[binary-encounter-Bethe (BEB) theory on G0W0 levels//ωB97X-D3(BJ)] gaseous CHFI, name: fluoroiodomethyl radical (remark: not checked against measurements): electron-impact total ionization cross section (TICS) at 70 eV = 8.42 Å², electron-impact total ionization cross section (TICS) at 100 eV = 8.11 Å², electron-impact total ionization cross section (TICS) at 200 eV = 6.40 Å², electron-impact total ionization cross section (TICS) at 500 eV = 3.76 Å², electron-impact total ionization cross section (TICS) at 1000 eV = 2.28 Å²
[binary-encounter-Bethe (BEB) theory on G0W0 levels//ωB97X-D3(BJ)] gaseous Cu(acac)(C2Me2), name: (acetylacetonato)(2-butyne)copper (remark: not checked against measurements): electron-impact total ionization cross section (TICS) at 70 eV = 29.4 Å², electron-impact total ionization cross section (TICS) at 100 eV = 29.5 Å², electron-impact total ionization cross section (TICS) at 200 eV = 24.9 Å², electron-impact total ionization cross section (TICS) at 500 eV = 15.6 Å², electron-impact total ionization cross section (TICS) at 1000 eV = 9.73 Å²